At the transition-state theory on rev-vdW-DF2//r²SCAN+rVV10 level, the reaction Ru(tmm)(CO)3 → Ru(tmm)(CO)2* + CO* (Ru(tmm)(CO)3 = tricarbonyl(trimethylenemethane)ruthenium) at a full inhibitor layer of aniline (bound by aniline → C6H6N* + ½ H2; 3.7 per nm²), less one molecule per cell, on Cu (110), bare (at a gas pressure of 10 Pa, in a 1.08 nm² simulation cell) (remark: not checked against measurements; the inhibitors move aside, over an unknown barrier; the product can fall back, so it assumes a further step that takes 1 s; the top may be a constrained point on the way into the layer; with estimated vibrations) shows a log10(r_net / s⁻¹) per site at 150 °C, competing reactions neglected of -12.8, a log10(r_net / s⁻¹) per site at 250 °C, competing reactions neglected of -13.0 and a log10(r_net / s⁻¹) per site at 350 °C, competing reactions neglected of -13.1. At the transition-state theory on optB88-vdW//r²SCAN+rVV10 level, the reaction C4H4N* + H2 → pyrrole + H* at a full inhibitor layer of pyrrole (bound by pyrrole → C4H4N* + ½ H2; 4.7 per nm²) on W (110), bare (at a gas pressure of 10 Pa, in a 1.48 nm² simulation cell) (remark: r2SCAN+rVV10 missed its lab check on layers' densities and losses; a barrierless path may exist; a lower path may exist; the loss may only thin the layer; the saddle may be that of another motion) shows a log10(r_net / s⁻¹) per site at 150 °C, competing reactions neglected of -9.4, a log10(r_net / s⁻¹) per site at 250 °C, competing reactions neglected of -7.0, a log10(r_net / s⁻¹) per site at 350 °C, competing reactions neglected of -5.3 and a log10(r_net / s⁻¹) per site at 450 °C, competing reactions neglected of -4.1. At the transition-state theory on r²SCAN+rVV10 level, the reaction O-H* + Ru(tmm)(CO)3 → O-Ru(CO)3(tmm·H)* (Ru(tmm)(CO)3 = tricarbonyl(trimethylenemethane)ruthenium) at a full inhibitor layer of benzoic acid (bound by PhCOOH + OH* → C7H5O2* + H2O; 3.4 per nm²), less one molecule per cell, on amorphous SiO2 with 4.1 OH/nm² (at a gas pressure of 10 Pa, in a 1.45 nm² simulation cell) (remark: not checked against measurements; one patch of a glass that a learned potential made; the product can fall back, so it assumes a further step that takes 1 s; the slab has a lower form; with estimated vibrations) shows a log10(r_net / s⁻¹) per site at 150 °C, competing reactions neglected of -21.4, a log10(r_net / s⁻¹) per site at 250 °C, competing reactions neglected of -20.1 and a log10(r_net / s⁻¹) per site at 350 °C, competing reactions neglected of -19.2. At the transition-state theory on rev-vdW-DF2//r²SCAN+rVV10 level, the reaction TiI4 → TiI3* + I* at a full inhibitor layer of aniline (bound by aniline → C6H6N* + ½ H2; 1.9 per nm²), less one molecule per cell, on Ru (0001), bare (at a gas pressure of 10 Pa, in a 1.57 nm² simulation cell) (remark: not checked against measurements; an unconfirmed saddle; other bonds change too; with estimated vibrations) shows a log10(r_net / s⁻¹) per site at 250 °C, competing reactions neglected of 4.0, a log10(r_net / s⁻¹) per site at 400 °C, competing reactions neglected of 3.9 and a log10(r_net / s⁻¹) per site at 550 °C, competing reactions neglected of 3.9. According to transition-state theory on r²SCAN+rVV10, the reaction [C5H7O2]* + Zr(NMe2)4 → NMe2* + [C5H7O2]Zr(NMe2)3* (Zr(NMe2)4 = tetrakis(dimethylamido)zirconium) at a full inhibitor layer of acetylacetone (enol) (bound by Hacac → C5H7O2* + ½ H2; 3.4 per nm²), less one molecule per cell, on clean TiN (100) facet (at a gas pressure of 10 Pa, in a 1.78 nm² simulation cell) (remark: not checked against measurements; from a constrained structure, not a true saddle; other bonds change too; the product can fall back, so it assumes a further step that takes 1 s; the top may be a constrained point on the way into the layer; with estimated vibrations) has a log10(r_net / s⁻¹) per site at 150 °C, competing reactions neglected of -17.7 and a log10(r_net / s⁻¹) per site at 250 °C, competing reactions neglected of -15.9. At the transition-state theory on HSE06-D3(BJ)//r²SCAN+rVV10 level, the reaction O-H* + HfCpCl3 → O-Hf(C5H5)Cl2* + HCl (HfCpCl3 = trichloro(cyclopentadienyl)hafnium) at a full inhibitor layer of acetylacetone (enol) (bound by Hacac + OH* → C5H7O2* + H2O; 3.3 per nm²) on amorphous HfO2 with 6.7 OH/nm² (at a gas pressure of 10 Pa, in a 1.19 nm² simulation cell) (remark: not checked against measurements; a surface atom is drawn up, over an unknown barrier; an unconfirmed saddle; one patch of a glass that a learned potential made; with estimated vibrations) shows a log10(r_net / s⁻¹) per site at 150 °C, competing reactions neglected of -21.4, a log10(r_net / s⁻¹) per site at 250 °C, competing reactions neglected of -17.9 and a log10(r_net / s⁻¹) per site at 350 °C, competing reactions neglected of -15.5. At the transition-state theory on optB88-vdW//r²SCAN+rVV10 level, the reaction N-H* + Hf(NMe2)4 → N-Hf(NMe2)3* + HNMe2 (Hf(NMe2)4 = tetrakis(dimethylamido)hafnium) at a full inhibitor layer of (3-aminopropyl)triethoxysilane (bound by APTES → SiC9H22NO3* + H*; 1.7 per nm²) on amorphous Si3N4 surface with 4.3 NH2 nm⁻² and 4.3 NH nm⁻² (at a gas pressure of 10 Pa, in a 1.16 nm² simulation cell) (remark: not checked against measurements; an unconfirmed saddle; its edge-sharing tetrahedra may be unusually reactive; one patch of a glass that a learned potential made; the reference layer relaxed to a lower form; the separated products may be too high; the slab has a lower form; with estimated vibrations) shows a log10(r_net / s⁻¹) per site at 150 °C, competing reactions neglected of -6.0, a log10(r_net / s⁻¹) per site at 250 °C, competing reactions neglected of -6.3 and a log10(r_net / s⁻¹) per site at 350 °C, competing reactions neglected of -6.6. At the transition-state theory on optB88-vdW//r²SCAN+rVV10 level, the reaction Ru(cymene)* + H2 → RuH(cymene)* + H* (with that H on an atom that held the fragment) on amorphous MoO3 with 4.1 OH per nm² (a model of molybdenum's native oxide), carrying the product of Ru(cymene)(chd) → Ru(cymene)* + chd (at a gas pressure of 10 Pa, in a 1.46 nm² simulation cell) (remark: not checked against measurements; a lower path may exist; from a constrained structure, not a true saddle; includes a rearrangement of the surface; one patch of a glass that a learned potential made; the precursor's own reaction is doubtful; the product can fall back, so it assumes a further step that takes 1 s; with estimated vibrations) shows a log10(r_net / s⁻¹) per site at 150 °C, competing reactions neglected of -10.7, a log10(r_net / s⁻¹) per site at 250 °C, competing reactions neglected of -10.6, a log10(r_net / s⁻¹) per site at 350 °C, competing reactions neglected of -10.5 and a log10(r_net / s⁻¹) per site at 450 °C, competing reactions neglected of -10.4.